Simulation summary

Task: estimate the DFT (PBEsol) result for the (11-20) surface of LiGaS2 in P3m1 (15.2 Å film).
Answer: ionisation energy 5.8 eV

Task: estimate the DFT (r2SCAN) result for ZrSnS4 in Pc.
Answer: length of lattice vector a 6.152 Å, unit-cell edge length b 6.556 Å and cell parameter along the c axis 6.392 Å

Task: estimate the DFT (PBEsol) result for Sc₃B₂Al₃N₈ in Pm.
Answer: volume 11 Å³ per atom

Q: What does hybrid DFT (HSE06) give for a neutral Ge-on-Si antisite (site 4 of 4) in GeSi2 in P-1 (24-atom cell) (remark: doubtful: the step to a band edge, which was taken from another method's bands, may not hold here)?
A: The calculated widest DOS gap near the Fermi level E_F is 1.133 eV and the calculated highest occupied to lowest unoccupied eigenvalue gap is 1.133 eV.

Task: estimate the LAK result for the (110) GdVO₄ surface in I4₁/amd (7.7 Å thick layer).
Answer: ionisation energy 7.7 eV

Q: What does DFT (PBE) give for zinc-blende CdSe in F-43m?
A: The length of lattice vector a is 6.201 Å, the ρ is 5.331 g/cm³, the average distance from each atom to its closest neighbor is 2.685 Å and the mean interatomic distance between selenium and its 4 nearest neighbouring atoms is 2.685 Å.
In the lab, CdSe (F-43m) shows a = 6.052 Å (cubic) and a density of 5.66 g/cm³ (zinc blende).

Task: estimate the PET-OMat-S (machine-learned potential) result for the point defect As_Sn (3-fold site) in Ge₂Si₃C₃Sn₂ in P3m1 (1 out of 6).
Answer: substitutional energy 1.2 eV

Q: What does DFT (PBE) give for Zn₄S₃Se in P3m1?
A: The length of lattice vector a is 3.894 Å and the cell parameter along the c axis is 12.76 Å.